Computed values

Ba2ZnGa (space group P21/m, #11), Ne interstitial defect (Ne_i) | DFT (r2SCAN) | binding energy of a single interstitial Ne atom -0.84 eV | effective volume of one added neon atom 16.8 Å³ | net spin moment change of the simulation cell after inserting one neon atom 0.23 Bohr magnetons
alpha-MgPd3, Ne interstitial defect (Ne_i) | DFT (r2SCAN) (remark: with the framework broken) | binding energy of a single interstitial Ne atom -4.68 eV
MnFe7 (space group I4/mmm, #139), Ne interstitial defect (Ne_i) | DFT (r2SCAN) | binding energy of a single interstitial Ne atom -6.66 eV | effective volume of one added neon atom 22.5 Å³ | net spin moment change of the simulation cell after inserting one neon atom 1.94 Bohr magnetons
Co2AlSi2 (space group P-3m1), interstitial Ne | DFT (r2SCAN) | binding energy of a single interstitial Ne atom -4.30 eV | effective volume of one added neon atom 10.3 Å³ | net spin moment change of the simulation cell after inserting one neon atom 0.00 Bohr magnetons
Fe2GeSi (space group P4/mmm, #123), Ne interstitial defect (Ne_i) | DFT (r2SCAN) (remark: with one Fe atom pushed out of its site, for that concentration alone, with the framework broken) | binding energy of a single interstitial Ne atom -7.85 eV
Sr3Sn5 (space group Cmcm, #63), Ne interstitial defect (Ne_i) | DFT (r2SCAN) | binding energy of a single interstitial Ne atom -1.47 eV | effective volume of one added neon atom 22.9 Å³ | net spin moment change of the simulation cell after inserting one neon atom 0.00 Bohr magnetons
Co7Ga3 (space group C2/m, #12), Ne interstitial defect (Ne_i) | DFT (r2SCAN) | binding energy of a single interstitial Ne atom -7.37 eV | effective volume of one added neon atom 21.1 Å³ | net spin moment change of the simulation cell after inserting one neon atom 1.01 Bohr magnetons
Pt3Si2 (space group Cmcm, #63), Ne interstitial defect (Ne_i) | DFT (r2SCAN) (remark: with the framework broken) | binding energy of a single interstitial Ne atom -2.94 eV
HgBiAs (space group P3m1, #156), Ne interstitial defect (Ne_i) | r2SCAN+rVV10 (remark: with the framework broken) | binding energy of a single interstitial Ne atom -0.98 eV
Ni8Pd3As4 (space group Fm-3m, #225), Ne interstitial defect (Ne_i) | DFT (r2SCAN) (remark: with the framework broken) | binding energy of a single interstitial Ne atom -4.42 eV
L12 TiAl3 (space group Pm-3m), interstitial Ne | DFT (r2SCAN) | binding energy of a single interstitial Ne atom -6.60 eV | effective volume of one added neon atom 21.3 Å³ | net spin moment change of the simulation cell after inserting one neon atom 0.00 Bohr magnetons
ZrNbAl6 (space group P4/mmm, #123), Ne interstitial defect (Ne_i) | DFT (r2SCAN) (remark: with the framework broken) | binding energy of a single interstitial Ne atom -5.72 eV